We ran PBEsol on Pb2TiZrO6 (space group P4/mmm) (at 4.5 GPa) (remark: doubtful) and found that its mean electron mass is 0.74 electron masses.
When orthorhombic CaMgAsI (space group Pmm2, #25) is calculated with PBE+SOC, the mean electron mass is 0.21 electron masses.
We ran r²SCAN on YSc6InN8 (space group C2/m) and found that its mean electron mass is 0.31 electron masses.
We ran PBEsol on tetragonal LaScAl₂O₆ (space group P4/nbm, #125) and found that its mean electron mass is 0.80 electron masses.
We ran PBE+D3(BJ) on cubic Ba₃CdF₈ (space group Pm-3m, #221) and found that its mean electron mass is 0.57 electron masses.
We ran PBE on orthorhombic Sr₂Bi₂O₄BrCl (space group Amm2, #38) ((001) biaxial strain, ε_∥ = -2.25%, ε_⊥ = 0) (remark: doubtful) and found that its mean electron mass is 0.68 electron masses.
We ran AM05 on monoclinic In₂GaAl₂P₅ (space group Cm, #8) (ε_biax = -2% in the (001) plane) and found that its mean electron mass is 0.35 electron masses.
When In4BP5 (space group Cm) (+1% biaxial strain in the (001) plane) is calculated with r²SCAN, the mean electron mass is 0.31 electron masses.
We ran PBEsol on rhombohedral Mg₄ZnO₅ (space group R-3m, #166) and found that its mean electron mass is 0.36 electron masses.
When monoclinic AlB₄N₄P (space group Cm, #8) is calculated with LDA, the mean electron mass is 0.48 electron masses.
We ran PBE on monoclinic Na₆LiCuS₄ (space group C2/m, #12) and found that its mean electron mass is 0.34 electron masses.
When MgH2TeO5 (space group C2/c) is calculated with PBEsol, the mean electron mass is 0.51 electron masses.
When tetragonal ZrOS (space group P4/nmm) (-3.6% biaxial strain in the (110) plane) is calculated with GLLB-SC, the mean electron mass is 0.39 electron masses.
When BiScO3 (space group R3c) (-1% biaxial strain in the (0001) plane) is calculated with PBEsol, the mean electron mass is 0.74 electron masses.
When tetragonal Ba₂HfPbO₆ (space group P4/mmm, #123) (uniaxial [001] strain of -1.2%) is calculated with r²SCAN+SOC, the mean electron mass is 0.23 electron masses.
We ran PBEsol on BaCaTi2O6 (space group P4/mmm) (+1.5% biaxial strain in the (001) plane) and found that its mean electron mass is 0.57 electron masses.
When Y2HfTiO7 (space group Cm) is calculated with LDA+U (remark: doubtful), the mean electron mass is 3.34 electron masses.
When hexagonal bismuth trichloride (BiCl₃) (space group P6₃/m, #176) is calculated with r²SCAN+D3(BJ), the mean electron mass is 0.78 electron masses.
When Na2NiTiO4 (space group P2/m) (-0.75% biaxial strain in the (100) plane) is calculated with PBE (remark: doubtful), the mean electron mass is 1.75 electron masses.
We ran mBJ on Lu4Ti3O12 (space group R-3) (-3% biaxial strain in the (0001) plane) (remark: doubtful) and found that its mean electron mass is 2.98 electron masses.
We ran revPBE+D3(BJ) on rhombohedral RbLi₆BiO₆ (space group R-3m, #166) (using the KLi₆BiO₆ cell parameters) and found that its mean electron mass is 0.49 electron masses.
When Sr7CaTi8O24 (space group Pm-3m) (+1% biaxial strain in the (111) plane, other dimensions held) is calculated with PBE, the mean electron mass is 0.58 electron masses.
We ran PBE on cubic barium titanium oxide (uniaxially strained by +4.5% along [001], zero transverse strain) and found that its mean electron mass is 0.62 electron masses. When unstrained BaTiO3 (phase not stated) is measured, the electron mass is 10 m_e (smallest effective mass, slightly oxygen-deficient).
When Li2SrSiO4 (space group P3121) (+2.25% shear strain between [11-20] and [1-100]) is calculated with PBEsol, the mean electron mass is 0.60 electron masses.